Within r²SCAN+rVV10, the (0001) surface of Mg3Sb2 [P-3m1] (ending in Mg over Sb) is found to have a tensile surface stress τ averaged over in-plane directions of 0.1 N/m.

Within r²SCAN with HSE06 band edges, the point defect Ce$_{\mathrm{Zr}}$ in Mg$_{4}$ZrN$_{4}$ [P$\bar{1}$] is found to have a 300 K emission peak width (FWHM) for capture of a CBM electron by the +1 charge state of 0.44 eV.

The (0001) facet of Pt$_{3}$B$_{2}$ [R$\bar{3}$c] (outermost layer B, subsurface 3 Pt) was studied in r2SCAN, where its work function Φ equals 5.18 eV.

Within r2SCAN, the (100) facet of Ruddlesden–Popper Ba$_{3}$Sn$_{2}$O$_{7}$ (outermost layer Ba$_{3}$Sn$_{2}$O$_{7}$, subsurface Ba$_{3}$Sn$_{2}$O$_{7}$) is found to have a filled surface-state position with respect to the VB maximum of 0.54 eV, a surface LUMO depth below the bulk conduction band minimum of 0.45 eV and a tensile surface stress τ averaged over in-plane directions of 1.7 N/m.